Compound  Space group  Case  Theory  Remark  Result
NbRh2  P63/mmc  -  r2SCAN  -  density 10.70 g/cm³; mean distance to the nearest neighbour 2.627 Å; lattice constant a 5.095 Å; lattice constant c 8.250 Å; mean distance from the Rh site to its 6 nearest neighbours 2.549 Å
orthorhombic Sr2Cu3O5  Immm  biaxially strained by -2.25% in the (001) plane  PET-MAD-S 1.6 (machine-learned potential)  -  volume 12.0 Å³ per atom
CaCuZn2Se4  I-42m  +2.4% uniaxial strain along [110], other dimensions held  r2SCAN  -  energy relative to the unstrained cell 2.934 meV/atom; uniaxial stress, positive in tension 1.518 GPa
rhombohedral W2GaC  R3m  -  PET-OMAD-S (machine-learned potential)  without LO-TO splitting  highest zone-center phonon frequency 698 cm⁻¹
Hf2S  P63/mmc  -2.4% uniaxial strain along [1-100]  WC  doubtful  density of states within about 0.2 eV of the Fermi level 0.524 states/eV per atom
hexagonal gadolinium sesquioxide  -  biaxially strained by +1% in the (10-10) plane  optB86b-vdW+U+SOC  -  net magnetic moment 2.78 μB per atom
AgAu2Sn4  R-3m  -  HSE12s  -  computed band gap 0.00 eV
tetragonal Sc2MnAgC  P4/mmm  -  MVS  -  density of states within about 0.4 eV of the Fermi level 0.492 states/eV per atom; largest spin moment on one atom 3.538 μB
AgCuZnSnSe4  C2  C2 order  r2SCAN  -  energy relative to the I-4 order -3.059 meV/atom
monoclinic C2H6Te6  P2_1/c  -  r²SCAN+D3(BJ)  -  mean distance from the Te site to its first shell of neighbours 2.021 Å
orthorhombic Na2CdPb  Cmcm  -  PET-MAD-S 1.6 (machine-learned potential)  -  formation energy -0.23 eV per atom
tetragonal Pt5AuP  P4/mmm  -  LDA  without LO-TO splitting  highest zone-center phonon frequency 363 cm⁻¹
PdCo2PtGe2  P3m1  -  r2SCAN  -  density of states within about 0.2 eV of the Fermi level 0.722 states/eV per atom; shear modulus (Hill average) 40.37 GPa; Young's modulus (Hill average) 111.6 GPa; elastic constant C11 283.8 GPa; elastic constant C12 193.4 GPa; elastic constant C13 141.2 GPa
monoclinic FePd2Ni  P2/m  -  HSE06  -  computed band gap 0.00 eV
tetragonal VCrIr6  P4/mmm  -  HSE06  -  density of states within about 0.2 eV of the Fermi level 0.469 states/eV per atom; spin polarisation near the Fermi level 39.74 %; largest spin moment on one atom 2.803 μB
tetragonal La2MoO2  I4/mmm  -  PBEsol  doubtful: a missing or small moment may come from starting with too little spin, or none  density of states within about 0.2 eV of the Fermi level 1.486 states/eV per atom